Q: What does r2SCAN+rVV10 give for Na$_2$Sb$_5$O$_3$(SCN)$_2$F$_9$ in P$\bar{1}$?
A: The calculated spin-orbit-corrected direct band-gap energy is 3.41 eV.

Task: estimate the r2SCAN + spin-orbit coupling result for C7H10Cl3NO4 in P31.
Answer: valence-band spin splitting Δ$_v$ 1 meV and conduction-band spin splitting 2 meV

Q: What does r2SCAN+rVV10 give for Y$_5$Zn$_2$Te$_2$ in Cmce?
A: The elastic constant C$_{44}$ is 36.2 GPa, the elastic constant C$_{55}$ is 39.2 GPa and the elastic constant C$_{66}$ is 25.8 GPa.

Q: What does r2SCAN+U give for CuNi(SO$_4$)$_2$ in P2$_1$/c?
A: The atomic volume is 11 Å³ per atom.

Q: What does r²SCAN give for K$_2$LaBiO$_4$ in P2/m?
A: The atomic volume is 18 Å³ per atom.

Task: estimate the r2SCAN + spin-orbit coupling result for BiInO$_3$ in R3c.
Answer: valence-band spin splitting Δ$_v$ 6 meV, conduction-band spin splitting 280 meV and conduction-band spin-splitting constant α 0.97 eV Å

Q: What does r²SCAN give for LaYAl in I4mm?
A: The volume-normalized absorption cross section of a small nanosphere in water (400–700 nm) is 19 μm²/μm³ and the volume-normalized absorption cross section of a small nanosphere in water (700–1350 nm) is 5.3 μm²/μm³.

Task: estimate the r2SCAN+rVV10 result for C$_8$H$_4$Cl$_{12}$CuN$_6$ in P$\bar{1}$.
Answer: mean Bader basin volume V$_{Bader}$ of Cu 11.4 Å3, mean Bader basin volume V$_{Bader}$ of C 5.9 Å3, mean Bader basin volume V$_{Bader}$ of N 15.0 Å3, mean Bader basin volume V$_{Bader}$ of H 3.9 Å3 and mean Bader basin volume V$_{Bader}$ of Cl 28.8 Å3

Q: What does r²SCAN give for Sc2Mg2CuAgAu2 in P-4m2?
A: The absorptive part of the interband relative permittivity at 3 eV is 7.4 and the absorptive part of the interband relative permittivity at 5 eV is 8.2.

Task: estimate the r²SCAN result for Pt$_3$IrO$_8$ in P6$_3$mc.
Answer: ΔE to next VB (same spin) 0.07 eV

Task: estimate the r²SCAN result for Sr$_2$Rh$_3$Ir$_2$B$_4$ in Fmmm.
Answer: N(E$_F$) 0.34 per eV per atom

Q: What does r²SCAN give for Mg$_2$ScUN$_4$ in P2/m?
A: The effective mass of electrons in the [101] direction is 4.6 mₑ, the m$_e$*[010] is 9.9 mₑ and the effective mass of electrons in the [10$\bar{1}$] direction is 15 mₑ.

Q: What does r²SCAN give for La$_3$Pd$_4$Al$_7$ in C2/m?
A: The elastic constant C$_{46}$ is 3.3 GPa.

Q: What does r2SCAN+rVV10 give for CsSrGaSe$_3$ in Cmcm?
A: The atomic volume is 33 Å³ per atom.

Task: estimate the r²SCAN result for Mn$_2$Sb$_3$ in R$\bar{3}$c.
Answer: maximum spin moment within an atomic sphere 3.59 μB and ΔE (lowest non-altermagnetic order minus lowest altermagnetic order) -4.8 meV per magnetic atom

Q: What does r²SCAN give for In$_2$Sn$_4$Bi in Cmmm?
A: The atomic volume is 28 Å³ per atom.

Task: estimate the r2SCAN+rVV10 result for LiCaBr3 in P21/m.
Answer: hole effective mass along c 1.0 mₑ, hole effective mass along the b axis 2.3 mₑ and m$_h$* normal to the bc plane 5.6 mₑ

Task: estimate the r2SCAN shifted to the HSE06 gap result for type-II clathrate Ge.
Answer: absorption coefficient at 589 nm from direct transitions 4.5 per μm and limiting efficiency of a 0.5-micrometre-thick solar cell based on the direct absorption spectrum 21.7 %

Task: estimate the r²SCAN result for CaPtInSn in C2/m.
Answer: principal EFG component V$_{zz}$ at the Ca site -2.73 ×10²¹ V/m², η$_Q$(Ca) 0.99, magnitude of C$_Q$(Ca) 2.69 MHz, max. NQR freq. (Ca) 0.516 MHz, principal EFG component V$_{zz}$ at the In site 6.15 ×10²¹ V/m² and η$_Q$(In) 0.12

Task: estimate the r²SCAN result for Y$_{10}$In$_3$Bi$_3$ in P$\bar{6}$2m.
Answer: density of states at the Fermi energy including spin-orbit interaction 0.41 per eV per atom

Q: What does r²SCAN give for Mg$_3$In$_3$Sn in P6$_3$/m?
A: The magnitude of C$_Q$(In) is 130 MHz, the max. NQR freq. (In) is 21.6 MHz, the principal EFG component V$_{zz}$ at the Sn site is 8.15 ×10²¹ V/m² and the η$_Q$(Sn) is 0.00.

Q: What does r²SCAN give for YTiGe in P4/nmm?
A: The N_4d(E$_F$) of Y in states/(eV·Y atom) is 0.49, the N_3d(E$_F$) of Ti in states/(eV·Ti atom) is 0.45, the N_4s(E$_F$) of Ge in states/(eV·Ge atom) is 0.004 and the N_4p(E$_F$) of Ge in states/(eV·Ge atom) is 0.090.

Q: What does r²SCAN give for Ba$_2$OsO$_5$ in Pnma?
A: The E above hull is 0.0 meV/atom, the crystal binding energy relative to isolated atoms is 5.56 eV/atom, the density is 7.52 g/cm3 and the SOC-corrected formation energy is -2.263 eV/atom.

Q: What does HSE06 give for C$_{16}$H$_{14}$CuIN$_2$S$_3$ in P$\bar{1}$?
A: The calculated minimum direct band gap is 3.06 eV, the calculated band gap with SOC is 2.93 eV and the calculated spin-orbit-corrected direct band-gap energy is 3.00 eV.